Relaxed structures from a DFT study of interstitial Zn at the As core of the Lomer edge dislocation in GaAs (F-43m)

They can include metastable forms and reference structures, such as a clean host or a free molecule. Learned potentials proposed many of the starting structures, and made any amorphous part.

The defect in the dipole's cell (As280Ga280Zn), relaxed in r2SCAN:
561
Lattice="19.9079 -20.1493 -2.0116 19.9108 20.1493 1.9971 0 0 16.0337" pbc="T T T"
Ga 19.947 -17.987 -0.001
As 22.046 -16.555 -0.004
As 18.075 -16.491 -0.004
Ga 24.434 -12.275 0.002
Ga 20.457 -12.213 0.015
Ga 16.541 -12.126 0
Ga 12.625 -11.973 -0.001
As 26.51 -10.889 -0.002
As 22.466 -10.789 0.004
As 10.609 -10.671 -0.001
As 14.63 -10.669 -0.001
As 18.53 -10.741 0.001
Ga 8.624 -6.674 0
Ga 12.589 -6.671 -0.002
Ga 16.489 -6.559 -0.002
Ga 20.358 -6.469 -0.004
Ga 24.364 -6.467 -0.004
Ga 28.42 -6.438 0.021
Ga 32.548 -6.409 0.005
As 10.605 -5.36 0
As 6.718 -5.223 0.001
As 14.495 -5.221 0
As 18.346 -5.032 -0.004
As 22.308 -5.025 -0.004
As 26.34 -4.986 -0.003
As 34.662 -4.998 0.009
As 30.451 -4.95 0.043
Ga 9.394 -1.238 0
Ga 11.829 -1.237 0
Ga 5.551 -0.82 0.001
Ga 15.675 -0.82 -0.003
Ga 1.536 -0.728 0.001
Ga 19.689 -0.74 -0.003
Ga 23.725 -0.699 -0.004
Ga 33.151 -0.654 -0.014
Ga 37.291 -0.66 -0.019
Ga 27.813 -0.626 -0.001
As 19.546 -19.393 2
Ga 18.29 -15.082 2
Ga 22.255 -15.133 1.999
As 20.33 -13.658 2
As 24.344 -13.738 1.997
As 16.476 -13.505 2.002
Ga 26.484 -9.412 2.007
Ga 10.607 -9.33 2.004
Ga 14.617 -9.324 2.002
Ga 18.523 -9.347 2.002
Ga 22.458 -9.344 2
As 8.598 -8.015 2.005
As 12.613 -8.011 2.003
As 16.569 -7.924 2.003
As 20.465 -7.89 2.001
As 24.465 -7.921 2
As 28.488 -7.915 2.016
Ga 10.609 -4.028 2.004
Ga 6.839 -3.862 2.005
Ga 14.381 -3.86 2.003
Ga 18.154 -3.621 2.001
Ga 22.124 -3.594 1.999
Ga 26.211 -3.527 1.997
Ga 34.82 -3.523 1.997
Ga 30.496 -3.39 1.998
As 8.785 -2.51 2.004
As 12.433 -2.511 2.004
As 5.115 -2.211 2.006
As 16.105 -2.211 2.002
As 20.044 -2.146 2.001
As 24.054 -2.119 2
As 36.977 -2.103 1.983
As 28.214 -2.032 2
As 32.811 -2.041 2.004
Ga 8.182 1.91 2.006
Ga 13.05 1.909 2.002
Ga 4.052 2.104 2.008
Ga 17.181 2.098 2.001
Ga 21.193 2.146 2
Ga 25.13 2.204 2
Ga 35.918 2.214 1.982
Ga 28.796 2.674 1.993
Ga 32.269 2.685 2.004
As 10.617 3.104 2.004
As 6.241 3.469 2.006
As 14.994 3.465 2.002
As 19.099 3.584 2.001
As 23.07 3.636 2
As 26.773 3.928 1.997
As 34.284 3.947 1.996
As 30.528 4.273 1.994
Ga 8.599 7.714 2.008
Ga 12.634 7.713 2.005
Ga 16.711 7.865 2.001
Ga 20.702 7.901 1.999
Ga 24.598 8.004 1.995
Ga 28.517 8.156 1.988
As 10.614 9.233 2.007
As 14.629 9.262 2.003
As 18.686 9.34 2
As 22.61 9.397 1.998
As 26.508 9.461 1.994
Ga 24.637 13.585 1.999
Ga 16.749 13.683 2.002
Ga 20.751 13.695 1.992
As 22.777 15.115 2
As 18.795 15.153 1.985
Ga 19.947 -17.987 4.002
As 22.045 -16.555 4.002
As 18.075 -16.492 4.004
Ga 24.428 -12.284 3.996
Ga 20.455 -12.215 3.985
Ga 16.54 -12.126 4.004
Ga 12.625 -11.973 4.006
As 26.502 -10.904 3.999
As 22.464 -10.792 3.994
As 10.609 -10.671 4.009
As 14.63 -10.67 4.005
As 18.529 -10.742 4.002
Ga 8.626 -6.674 4.01
Ga 12.59 -6.671 4.008
Ga 16.491 -6.558 4.007
Ga 20.362 -6.468 4.004
Ga 24.373 -6.466 4.003
Ga 28.452 -6.397 4.002
Ga 32.574 -6.388 4
As 10.607 -5.36 4.008
As 6.721 -5.222 4.009
As 14.496 -5.22 4.008
As 18.349 -5.032 4.005
As 22.314 -5.024 4.004
As 26.352 -4.979 4.003
As 34.687 -4.979 4
As 30.51 -4.876 4.001
Ga 9.393 -1.237 4.008
Ga 11.828 -1.236 4.008
Ga 5.547 -0.819 4.01
Ga 15.675 -0.82 4.006
Ga 1.531 -0.733 4.011
Ga 19.689 -0.741 4.005
Ga 23.726 -0.699 4.004
Ga 37.31 -0.688 3.998
Ga 27.818 -0.625 4.002
Ga 33.229 -0.627 4
As 7.745 0.53 4.01
As 13.479 0.529 4.006
As 3.672 0.7 4.011
As 17.553 0.695 4.005
As 21.585 0.745 4.004
As 25.622 0.814 4.004
As 35.422 0.833 3.998
As 29.284 1.339 4.002
As 31.772 1.339 4
Ga 10.617 4.628 4.008
Ga 6.4 4.91 4.009
Ga 14.834 4.907 4.006
Ga 18.886 5.008 4.005
Ga 22.851 5.054 4.004
Ga 26.68 5.302 4.002
Ga 34.375 5.318 4
Ga 30.527 5.574 4.001
As 8.581 6.206 4.008
As 12.653 6.207 4.007
As 16.797 6.411 4.006
As 20.814 6.478 4.004
As 24.665 6.63 4.004
As 28.517 6.833 4.002
As 32.532 6.841 4
Ga 10.608 10.729 4.014
Ga 14.641 10.749 4.009
Ga 18.685 10.785 4.005
Ga 22.604 10.796 4.001
Ga 26.515 10.806 4.002
As 16.674 12.221 4.006
As 24.563 12.213 4.003
As 12.621 12.253 4.018
As 20.661 12.264 3.999
Ga 22.974 16.531 4.004
Ga 18.998 16.569 4.002
As 21.086 18.011 4.001
As 19.556 -19.382 6.011
Ga 22.284 -15.114 5.99
Ga 18.35 -15.016 5.959
As 24.365 -13.726 6.001
As 20.374 -13.619 5.986
As 16.481 -13.504 6.004
Ga 18.526 -9.352 6.007
Ga 22.452 -9.355 6.002
Ga 26.482 -9.416 5.994
Ga 10.611 -9.331 6.014
Ga 14.621 -9.327 6.011
As 8.601 -8.016 6.014
As 12.617 -8.013 6.012
As 16.572 -7.928 6.009
As 20.466 -7.893 6.007
As 24.46 -7.929 6.003
As 28.486 -7.917 5.986
Ga 10.609 -4.028 6.012
Ga 6.838 -3.861 6.013
Ga 14.381 -3.86 6.012
Ga 18.155 -3.621 6.009
Ga 22.124 -3.594 6.008
Ga 26.211 -3.527 6.007
Ga 34.819 -3.523 6.003
Ga 30.496 -3.391 6.004
As 8.785 -2.51 6.012
As 12.433 -2.511 6.012
As 5.115 -2.211 6.015
As 16.105 -2.211 6.01
As 20.044 -2.146 6.009
As 24.054 -2.119 6.007
As 36.977 -2.103 6.014
As 28.214 -2.032 6.005
As 32.811 -2.041 5.996
Ga 8.182 1.91 6.013
Ga 13.05 1.909 6.011
Ga 4.052 2.104 6.014
Ga 17.181 2.099 6.009
Ga 21.193 2.146 6.008
Ga 25.13 2.204 6.008
Ga 35.918 2.214 6.014
Ga 28.796 2.674 6.01
Ga 32.269 2.685 5.996
As 10.617 3.104 6.012
As 6.24 3.469 6.013
As 14.994 3.466 6.011
As 19.099 3.584 6.009
As 23.069 3.637 6.008
As 26.773 3.928 6.008
As 34.284 3.947 6.004
As 30.528 4.273 6.008
Ga 8.599 7.707 6.011
Ga 12.637 7.709 6.011
Ga 16.714 7.863 6.011
Ga 20.704 7.901 6.01
Ga 24.596 8.007 6.011
Ga 28.517 8.156 6.015
As 10.615 9.224 6.011
As 14.633 9.258 6.011
As 18.689 9.339 6.011
As 22.607 9.402 6.009
As 26.508 9.462 6.011
Ga 24.639 13.586 6.006
Ga 16.76 13.683 6.011
Ga 20.764 13.683 6.009
As 18.814 15.136 6.01
As 22.781 15.116 6.008
Ga 20.032 -17.923 7.956
As 22.113 -16.522 8
As 18.203 -16.384 7.963
Ga 24.437 -12.277 8.007
Ga 20.457 -12.218 8.005
Ga 16.549 -12.132 8.011
Ga 12.633 -11.976 8.019
As 26.512 -10.889 8.007
As 22.467 -10.793 8.008
As 10.615 -10.673 8.018
As 14.638 -10.673 8.014
As 18.534 -10.743 8.012
Ga 8.625 -6.673 8.017
Ga 12.59 -6.671 8.016
Ga 16.491 -6.561 8.014
Ga 20.358 -6.472 8.012
Ga 24.363 -6.471 8.007
Ga 28.419 -6.44 7.981
Ga 32.548 -6.41 7.996
As 10.607 -5.36 8.016
As 6.719 -5.222 8.017
As 14.497 -5.222 8.014
As 18.347 -5.033 8.013
As 22.308 -5.026 8.011
As 26.338 -4.989 8.006
As 30.45 -4.951 7.958
As 34.661 -4.998 7.991
Ga 9.395 -1.237 8.016
Ga 11.829 -1.236 8.017
Ga 5.551 -0.82 8.02
Ga 15.675 -0.82 8.014
Ga 1.536 -0.728 8.022
Ga 19.689 -0.74 8.013
Ga 23.725 -0.699 8.011
Ga 33.151 -0.654 8.014
Ga 37.291 -0.66 8.017
Ga 27.812 -0.626 8.005
As 7.749 0.532 8.019
As 13.48 0.529 8.014
As 3.68 0.703 8.021
As 17.553 0.695 8.013
As 21.586 0.745 8.012
As 25.622 0.813 8.011
As 35.415 0.86 8.04
As 29.289 1.335 8.014
As 31.775 1.349 8.003
Ga 10.624 4.63 8.014
Ga 6.415 4.914 8.013
Ga 14.837 4.907 8.015
Ga 18.89 5.007 8.015
Ga 22.857 5.052 8.015
Ga 26.691 5.294 8.019
Ga 34.373 5.319 8.011
Ga 30.548 5.548 8.032
As 8.59 6.21 8.015
As 12.657 6.208 8.016
As 16.8 6.41 8.015
As 20.818 6.477 8.014
As 24.675 6.625 8.014
As 28.536 6.815 8.021
As 32.536 6.844 8.008
Ga 10.607 10.728 8.011
Ga 14.641 10.748 8.014
Ga 18.685 10.785 8.015
Ga 22.603 10.798 8.016
Ga 26.513 10.813 8.013
As 16.673 12.221 8.015
As 24.561 12.217 8.012
As 12.62 12.252 8.006
As 20.66 12.265 8.02
Ga 22.974 16.531 8.012
Ga 18.998 16.57 8.018
As 21.086 18.011 8.016
Ga 30.363 -3.479 9.937
As 32.548 -2.197 9.884
Ga 36.108 2.362 9.937
As 19.811 -19.272 10.018
Ga 22.289 -15.111 10.016
Ga 18.344 -15.031 10.017
As 24.37 -13.722 10.015
As 20.371 -13.627 10.017
As 16.488 -13.506 10.019
Ga 18.527 -9.353 10.018
Ga 22.454 -9.355 10.015
Ga 26.488 -9.406 10.014
Ga 30.508 -9.416 10.011
Ga 10.611 -9.329 10.021
Ga 14.623 -9.329 10.019
As 8.6 -8.015 10.022
As 12.619 -8.013 10.02
As 16.573 -7.928 10.019
As 20.466 -7.894 10.016
As 24.46 -7.927 10.014
As 28.489 -7.899 10.01
Ga 10.606 -4.028 10.02
Ga 6.835 -3.861 10.02
Ga 14.381 -3.862 10.019
Ga 18.151 -3.622 10.017
Ga 22.114 -3.596 10.016
Ga 26.182 -3.534 10.012
Ga 34.679 -3.542 10
As 8.783 -2.508 10.021
As 12.434 -2.515 10.018
As 5.112 -2.208 10.027
As 16.103 -2.211 10.018
As 20.039 -2.146 10.017
As 24.039 -2.121 10.014
As 28.173 -2.047 10.003
Ga 8.206 1.913 10.019
Ga 13.056 1.909 10.019
Ga 4.098 2.112 10.015
Ga 17.186 2.099 10.018
Ga 21.202 2.146 10.017
Ga 25.148 2.201 10.02
Ga 32.331 2.608 10.046
Ga 28.833 2.66 10.034
As 10.628 3.107 10.02
As 6.271 3.477 10.02
As 14.999 3.466 10.019
As 19.106 3.583 10.018
As 23.083 3.633 10.018
As 26.803 3.915 10.022
As 34.317 3.939 10.005
As 30.594 4.228 10.033
Ga 8.601 7.713 10.019
Ga 12.635 7.713 10.019
Ga 16.712 7.864 10.02
Ga 20.703 7.901 10.019
Ga 24.599 8.006 10.017
Ga 28.518 8.161 10.018
As 10.615 9.232 10.018
As 14.63 9.262 10.02
As 18.687 9.34 10.02
As 22.61 9.398 10.017
As 26.509 9.464 10.017
Ga 24.636 13.587 10.016
Ga 16.749 13.683 10.02
Ga 20.751 13.696 10.027
As 22.776 15.117 10.017
As 18.794 15.154 10.035
As 36.927 -2.044 10.058
As 22.114 -16.522 12.033
Ga 24.437 -12.276 12.023
Ga 20.458 -12.218 12.028
Ga 16.549 -12.132 12.026
Ga 12.633 -11.976 12.021
As 26.511 -10.888 12.02
As 22.467 -10.793 12.022
As 10.615 -10.673 12.023
As 14.638 -10.673 12.023
As 18.534 -10.743 12.024
Ga 8.623 -6.673 12.026
Ga 12.589 -6.671 12.023
Ga 16.49 -6.561 12.023
Ga 20.357 -6.472 12.021
Ga 24.362 -6.471 12.02
Ga 28.436 -6.408 12.018
Ga 32.519 -6.396 12.017
As 10.605 -5.359 12.025
As 6.717 -5.221 12.026
As 14.496 -5.221 12.024
As 18.346 -5.034 12.022
As 22.306 -5.026 12.02
As 26.334 -4.985 12.019
As 34.63 -4.982 12.017
As 30.454 -4.886 12.018
Ga 9.409 -1.241 12.025
Ga 11.839 -1.243 12.025
Zn 35.225 -1.194 12.017
Ga 32.873 -1.091 12.016
Ga 5.598 -0.82 12.027
Ga 15.677 -0.82 12.022
Ga 1.659 -0.746 12.029
Ga 19.691 -0.74 12.021
Ga 23.729 -0.701 12.02
Ga 27.835 -0.637 12.018
Ga 37.631 -0.392 12.015
As 7.779 0.537 12.027
As 13.482 0.529 12.023
As 3.75 0.717 12.029
As 17.555 0.695 12.021
As 21.589 0.743 12.021
As 25.635 0.804 12.02
As 31.861 1.188 12.017
As 35.778 1.214 12.015
As 29.349 1.293 12.018
Ga 10.625 4.632 12.025
Ga 6.42 4.916 12.027
Ga 14.837 4.908 12.023
Ga 18.891 5.007 12.022
Ga 22.86 5.05 12.021
Ga 26.693 5.297 12.019
Ga 34.391 5.305 12.016
Ga 30.55 5.557 12.018
As 8.593 6.214 12.025
As 12.658 6.21 12.024
As 16.8 6.41 12.023
As 20.82 6.475 12.022
As 24.676 6.625 12.02
As 28.537 6.819 12.019
As 32.549 6.836 12.017
Ga 14.63 10.752 12.025
Ga 18.678 10.787 12.025
Ga 22.605 10.794 12.021
Ga 26.513 10.813 12.02
As 16.662 12.223 12.025
As 24.56 12.217 12.02
As 12.609 12.259 12.022
As 20.66 12.257 12.022
Ga 22.964 16.53 12.02
As 21.077 18.02 12.03
Ga 20.033 -17.922 12.079
As 18.203 -16.383 12.071
Ga 18.961 16.59 12.054
As 19.557 -19.381 14.023
Ga 22.286 -15.111 14.043
As 24.367 -13.722 14.031
As 20.376 -13.618 14.048
As 16.482 -13.503 14.034
Ga 18.526 -9.351 14.029
Ga 22.453 -9.354 14.028
Ga 26.487 -9.405 14.026
Ga 30.508 -9.416 14.025
Ga 10.61 -9.33 14.027
Ga 14.62 -9.327 14.027
As 8.6 -8.015 14.029
As 12.617 -8.012 14.027
As 16.572 -7.928 14.028
As 20.465 -7.892 14.027
As 24.459 -7.926 14.026
As 28.489 -7.899 14.027
Ga 10.606 -4.028 14.029
Ga 6.835 -3.861 14.031
Ga 14.381 -3.862 14.029
Ga 18.151 -3.621 14.025
Ga 22.113 -3.595 14.024
Ga 26.182 -3.533 14.025
Ga 34.68 -3.541 14.034
As 8.783 -2.508 14.028
As 12.434 -2.515 14.031
As 5.112 -2.209 14.028
As 16.103 -2.211 14.027
As 20.039 -2.146 14.026
As 24.04 -2.121 14.026
As 28.173 -2.046 14.034
As 36.928 -2.044 13.974
Ga 8.206 1.914 14.034
Ga 13.056 1.909 14.028
Ga 4.098 2.113 14.042
Ga 17.186 2.099 14.026
Ga 21.202 2.145 14.024
Ga 25.148 2.2 14.021
Ga 32.331 2.608 13.988
Ga 28.833 2.66 14.002
As 10.628 3.108 14.031
As 6.271 3.478 14.034
As 14.998 3.466 14.028
As 19.105 3.583 14.026
As 23.083 3.633 14.025
As 26.804 3.914 14.015
As 34.317 3.939 14.028
As 30.594 4.228 14.002
Ga 8.601 7.715 14.031
Ga 12.633 7.714 14.029
Ga 16.71 7.864 14.027
Ga 20.704 7.9 14.025
Ga 24.599 8.005 14.023
Ga 28.518 8.161 14.019
As 10.614 9.235 14.03
As 14.628 9.262 14.028
As 18.686 9.338 14.027
As 22.61 9.397 14.024
As 26.509 9.464 14.022
Ga 24.634 13.589 14.023
Ga 16.727 13.688 14.028
Ga 20.757 13.682 14.026
As 18.792 15.126 14.027
As 22.772 15.117 14.025
Ga 18.351 -15.015 14.075
Ga 30.364 -3.478 14.098
As 32.548 -2.196 14.149
Ga 36.108 2.363 14.094
As 7.75 0.532 16.034
As 13.479 0.529 16.032
As 3.68 0.703 16.035
As 17.553 0.695 16.03
As 21.586 0.745 16.03
As 25.623 0.813 16.03
As 35.415 0.86 15.99
As 29.289 1.335 16.023
As 31.775 1.349 16.031
Ga 10.623 4.632 16.036
Ga 6.416 4.917 16.041
Ga 14.836 4.908 16.032
Ga 18.889 5.007 16.03
Ga 22.857 5.051 16.028
Ga 26.692 5.293 16.019
Ga 34.374 5.319 16.022
Ga 30.549 5.548 16.004
As 8.59 6.213 16.037
As 12.656 6.211 16.033
As 16.799 6.411 16.031
As 20.818 6.476 16.029
As 24.675 6.624 16.024
As 28.536 6.815 16.016
As 32.536 6.844 16.026
Ga 14.629 10.752 16.032
Ga 18.678 10.787 16.028
Ga 22.604 10.794 16.028
Ga 26.512 10.813 16.025
As 16.662 12.223 16.03
As 24.559 12.216 16.027
As 12.609 12.259 16.035
As 20.66 12.257 16.029
Ga 22.965 16.529 16.032
Ga 18.961 16.59 16
As 21.077 18.02 16.021
